Simulation summary

At the HSE level, a pair made of gallium replacing silicon and magnesium replacing silicon in 4H-SiC (remark: shallow levels aren't counted) shows a highest stable charge of 0 e and a lowest stable charge of -3 e.
According to HSE, a pair made of titanium replacing hafnium and the hafnium vacancy in m-HfO2 (remark: the host may rearrange around Ti_Hf–v_Hf(0); Ti_Hf–v_Hf can rearrange into a lower defect; shallow levels aren't counted) has a highest stable charge of 0 e.
According to HSE, a pair made of germanium replacing silicon and the nitrogen vacancy in β-Si3N4 in No. 176 (remark: shallow levels aren't counted) has a highest stable charge of 3 e and a lowest stable charge of -3 e.
According to HSE, silicon replacing aluminum in corundum (Al2O3) (remark: shallow levels aren't counted) has a highest stable charge of 1 e.
At the HSE level, a pair made of a beryllium substitutional and a sulfur substitutional in diamond (C) (remark: shallow levels aren't counted) shows a highest stable charge of 0 e and a lowest stable charge of -1 e.
At the HSE level, a pair made of oxygen replacing phosphorus and hydrogen in an interstitial position in cubic InP in No. 216 (remark: shallow levels aren't counted) shows a highest stable charge of 2 e.
According to HSE, a pair made of antisite zinc on the gallium sublattice and the gallium vacancy in InGaZnO4 in No. 10 (ordered alloy) (remark: the host may rearrange around Zn_Ga–v_Ga(+2); Zn_Ga–v_Ga(+2) has rearranged away from the named sites; shallow levels aren't counted) has a highest stable charge of 2 e.
According to HSE, Ga on Al's site next to Y on Al's site in wurtzite AlN in P63mc (remark: shallow levels aren't counted) has a highest stable charge of 1 e and a lowest stable charge of 0 e.